Computed values

According to vdW-DF2, NbGe₂ (I4/mmm, tetragonal) (+1.5% (001) biaxial strain, out-of-plane dimension fixed) has a DOS within ~0.2 eV of EF of 0.422 states/eV per atom, a mean magnitude of the group velocity on the Fermi surface of 5.615 10⁵ m/s, a strain energy of 5.942 meV atom⁻¹ and an average in-plane stress (σxx + σyy)/2 (tensile > 0) of 3.409 GPa.

According to BLYP, CoIrSc₂ (P4/mmm, tetragonal) has a DOS within ~0.2 eV of EF of 0.379 states/eV per atom, a mean magnitude of the group velocity on the Fermi surface of 4.985 10⁵ m/s, a DOS spin polarization near EF of 36.83 % and a maximum spin magnetic moment on a single atom of 0.414 μB.

According to vdW-DF-C09, IrV₅ (Cmmm, orthorhombic) (P = 6 GPa) has a DOS within ~0.2 eV of EF of 0.761 states/eV per atom.

According to DFT (PBEsol), Hf2GaN (R-3m) (-1.5% uniaxial strain along [11-20], other dimensions held) has a DOS within ~0.2 eV of EF of 0.335 states/eV per atom, a mean magnitude of the group velocity on the Fermi surface of 5.231 10⁵ m/s, a strain energy of 3.559 meV atom⁻¹ and a uniaxial stress σ (positive in tension) of -5.035 GPa.

At the r2SCAN+rVV10 level, InCsTe (Cmcm, orthorhombic) shows a DOS within ~0.2 eV of EF of 0.083 states/eV per atom.

According to DFT (PBEsol), AlRuSr₂S₆ (Fm-3m, cubic) has a DOS within ~0.2 eV of EF of 0.917 states/eV per atom.

At the HSE06 hybrid DFT level, ZrHf₃O₂Te₂ (P3m1, trigonal) (keeping the Hf₃ZrC₂Te₂ lattice) shows a DOS within ~0.2 eV of EF of 0.457 states/eV per atom.

According to r2SCAN meta-GGA, In₅Cu (P4/mmm, tetragonal) (-4.5% (100) biaxial strain, out-of-plane dimension fixed) has a DOS within ~0.2 eV of EF of 0.417 states/eV per atom, a strain energy of 34.00 meV atom⁻¹ and an average in-plane stress (σxx + σyy)/2 (tensile > 0) of -6.154 GPa.

At the r2SCAN meta-GGA level, HgMnZr₂ (P4/mmm, tetragonal) (P = 7.5 GPa) shows a DOS within ~0.2 eV of EF of 0.759 states/eV per atom and a mean magnitude of the group velocity on the Fermi surface of 3.251 10⁵ m/s.

According to HSE06 hybrid DFT, PdZrSi (P-62m, hexagonal) has a DOS within ~0.2 eV of EF of 0.284 states/eV per atom.

At the HSE06 hybrid DFT level, Ti2Mo5Co (Pmmm) shows a DOS within ~0.2 eV of EF of 0.563 states/eV per atom, a DOS spin polarization near EF of 20.03 % and a maximum spin magnetic moment on a single atom of 1.832 μB.

At the HSE12s level, SnLaO (P4/nmm, tetragonal) shows a DOS within ~0.2 eV of EF of 0.193 states/eV per atom.

At the r2SCAN meta-GGA level, InPt₂Er₂ (P4/mbm, tetragonal) shows a DOS within ~0.2 eV of EF of 1.273 states/eV per atom, a DOS spin polarization near EF of -61.57 % and a maximum spin magnetic moment on a single atom of 2.880 μB.

According to DFT (PBEsol), Ni₆TiAs (P4/mmm, tetragonal) has a DOS within ~0.2 eV of EF of 0.544 states/eV per atom.

At the DFT (PBEsol) level, Al₃CuCo₂ (P4/mmm, tetragonal) (+1.5% (100) biaxial strain, out-of-plane dimension fixed) shows a DOS within ~0.2 eV of EF of 0.434 states/eV per atom, a strain energy of 6.087 meV atom⁻¹ and an average in-plane stress (σxx + σyy)/2 (tensile > 0) of 5.252 GPa.

At the r2SCAN meta-GGA level, Cu₈Ge (I4/mmm, tetragonal) (+1% (001) biaxial strain, out-of-plane dimension fixed) shows a DOS within ~0.2 eV of EF of 0.278 states/eV per atom, a strain energy of 1.994 meV atom⁻¹ and an average in-plane stress (σxx + σyy)/2 (tensile > 0) of 3.094 GPa.